Simulation summary

* clean W(110) vs. amorphous SiO₂ with 4.1 OH/nm², initial uptake of methoxo(methyl)bis(methylcyclopentadienyl)hafnium after the inhibitor butanal (100 Pa; a layer with a one-molecule gap in each cell wherever it stays), precursor at 10 Pa: transition-state theory on rev-vdW-DF2//r2SCAN+rVV10 (no better than guessing on published processes) (remark: this method missed its lab check on sticking probabilities; first steps on ideal surfaces, not a film's selectivity; one patch of a glass that a learned potential made; the reference surface relaxed to a lower form; the slab has a lower form; this approach missed its lab check on selectivity; uptake on W(110) may be too high) log10 uptake rate on W(110) minus log10 uptake rate on SiO₂ at 150 °C -9.9, log10 uptake rate on W(110) minus log10 uptake rate on SiO₂ at 250 °C -8.7, log10 uptake rate on W(110) minus log10 uptake rate on SiO₂ at 350 °C -7.4